Calculated properties

crystal, space group, system, theory, remark, result
the reaction MoP(PF3)4* → Mo(PF3)4* + P* on Mo/N-terminated β-Mo2N(001), -, -, RPBE//rev-vdW-DF2, "a pose with a barely broken bond is lower; only an estimate, as no saddle converged", E_a from the adsorbed reactant 0.21 eV
"Ag/Zr(0001) (single adatom, B step, triangular microfacet)", -, -, transition-state theory on PBEsol, "the same calculation in r2SCAN+rVV10 missed its lab check on barriers; only a scale, as the barrier is under 3 kT", terrace hopping rate per path at 25 °C 2.7e+11 s⁻¹; terrace hopping rate per path at 100 °C 3.7e+11 s⁻¹; terrace hopping rate per path at 250 °C 5.4e+11 s⁻¹; terrace hopping rate per path at 400 °C 6.5e+11 s⁻¹
amorphous HfAl2O5 network, -, one Kr atom, rev-vdW-DF2 on r2SCAN+rVV10 geometries, "not checked against measurements; a learned potential made the glass; in some cells one of the path's saddles is unconfirmed, so the barrier may be too low, or a lower path may be missing, or counted from a lower form of the glass", "median diffusion activation energy E_D (5 cells, maximum along the most favourable pathway through the glass, measured from the most stable site) 4.11 eV"
"surface of amorphous InGaZnO4, initially bare, with 3.4 HCl per nm² added", -, "recoil ejection of Cl from the surface, Cl atom 0.01 Å below the topmost atom, with 1 Cl-In bond to the surface, 4.921 eV recoil along the outward surface normal, 1.16 nm² cell, 0 K, single trajectory", r2SCAN molecular dynamics, the fragment may still share charge with the slab where its flight was stopped; a learned potential made the glass, attractive force drawing Cl back to the surface after 10.3 fs 1.76 eV/Å; attractive force drawing Cl back to the surface after 20.8 fs 1.79 eV/Å; attractive force drawing Cl back to the surface after 34.3 fs 1.43 eV/Å; attractive force drawing Cl back to the surface after 47.8 fs 1.07 eV/Å; attractive force drawing Cl back to the surface after 64.3 fs 0.74 eV/Å; attractive force drawing Cl back to the surface after 82.3 fs 0.48 eV/Å
monoclinic ZrO2, P21/c, "vanadium (V, which isn't a vacancy) on Zr's site, charge -2, spin 3/2, about C1 symmetry", PBEsol on HSE06 geometries, -, combined contribution of all oxygen atoms to the net spin magnetisation 0.30 electrons; combined contribution of all vanadium atoms to the net spin magnetisation 2.49 electrons; combined contribution of all zirconium atoms to the net spin magnetisation 0.21 electrons
MeOH adsorbed on α-cristobalite SiO2(101) with 4.9 Cl per nm², -, "coverage 0.61 × 10¹⁴ cm⁻², molecular state", r2SCAN+rVV10, -, "Bader charge on the adsorbate (net, positive for electron loss) 0.00 e; change in vacuum level on adsorption -0.23 eV"
the reaction Rh(CH2CHCHCH2)(Cp)* → Rh(CH2CHCHCH)(Cp)* + H* on Rh(111) precovered with 1.9 (Cp) per nm², -, 1.57 nm² cell, RPBE//rev-vdW-DF2, "an adsorbate's ring lies on the surface, and has nearly left its metal; an adsorbed state may be short-lived; the reactant is unbound in this method, so this means little", E_a from the adsorbed reactant 0.78 eV
A-type La2O3, -, "vanadium substituting for La, total magnetic moment 3 μB for q = -1 and 4 μB for q = -2, metastable configuration at q = -2", HSE06, the host itself traps this carrier about as well, trap level E_t − E_v (−2/−1) 4.91 eV; trap depth E_c − E_t (−2/−1) 0.33 eV
beta-Si3N4, -, "Ge substituting for Si adjacent to C substituting for Si, charge +1, spin 1/2, about C1 symmetry, nucleus: Si with 4 N at 1.73 Å, 1.73 Å from the atom with the most spin", PBEsol on HSE06 geometries, -, net unpaired spin inside the atomic Voronoi polyhedron 0.008 electrons
RuTi, Pm-3m, "Cr diffusing by the vacancy mechanism, on the Ti sublattice, in a pair with one Ti vacancy", PBEsol on r2SCAN geometries, not checked against measurements, "vacancy–solute binding energy, positive for attraction 0.09 eV"
polar orthorhombic ZrO2 (space group Pca2_1) with 6.25% of the cations replaced by Ca and 6.25% by Mo, -, "zero stress, single Zr28Ca2Mo2O64 SQS, single domain, axis 1 ∥ long axis, axis 3 ∥ P (fluorite reference)", HSE06, "not checked against measurements; uncertain, as one strain is very soft", piezoelectric modulus d33 -3.4 pm/V; piezoelectric modulus d31 -13.3 pm/V; piezoelectric modulus d32 -4.4 pm/V; piezoelectric modulus d15 -9.3 pm/V; piezoelectric modulus d24 8.7 pm/V
the gas-phase protolysis TiBr2I2 + HI → TiBrI3 + HBr, -, -, ωB97M-V//ωB97X-D3(BJ), -, Eckart tunneling correction factor for the highest transition state at 100 °C 1.2; Eckart tunneling correction factor for the highest transition state at 200 °C 1.1; Eckart tunneling correction factor for the highest transition state at 300 °C 1.1; Eckart tunneling correction factor for the highest transition state at 400 °C 1.1
"yttrium-doped Hf0.5Zr0.5O2 in the polar Pca2_1 phase, Y on 12.5% of cation sites with compensating V_O on 3.12% of O sites", -, "(111)-oriented film at 0% epitaxial strain, biaxial, one Hf14Zr14Y4O62 special quasirandom structure, uniform switching through the Pbcm phase, oxygen ions passing through the cation planes", r2SCAN, not checked against measurements, "ferroelectric switching energy barrier 178.6 meV per formula unit; relative energy of the reversed state (initial state = 0, dopants not redistributed) 22.1 meV per formula unit; P_sp (half the switching charge along c) 71.0 μC cm⁻²"
TiB2, P6/mmm, "Be substituting for Ti, chemical potentials bounded by the elemental phases or spontaneous vacancy formation, competing compounds not considered", RPBE on r2SCAN geometries, not checked against measurements; may not be converged with the cell's size, dissolution energy of Be from bulk Be (Ti-rich) 4.10 eV; dissolution energy of Be from bulk Be (B-rich) 1.00 eV
clean GaN(10-10) surface, -, "surface N atom (bonded to 3 Ga, and to C of the adsorbate; level with the adsorbate-free surface's top heavy atom) beside reacted W(CO)6 (split into C6O5W (on Ga and N) and O (on Ga)), θ = 1.01 nm⁻²", r2SCAN ΔSCF on r2SCAN+rVV10 geometries, "its lab check passed, but had no case like this; other products may be lower", "N 1s binding energy (referenced to the vacuum level of the adsorbate-free surface, calibrated to one measured line) 402.79 eV; N 1s binding energy shift relative to the substrate peak 1.00 eV; N 1s XPS shift due to initial-state effects, measured from the substrate's own peak 0.71 eV; N 1s final-state shift vs. the substrate line 0.29 eV"
a-InGaZnO (In:Ga:Zn = 1:2:1), -, "Ga atom (bonded to 4 O at 1.82 to 1.93 Å) (the lower in coupling of 2 such), melt-quench model no. 7, without defects", r2SCAN, such values missed their lab check; a learned potential made the glass, NQCC C_Q for Ga-71 -11.0 MHz; η_Q 0.28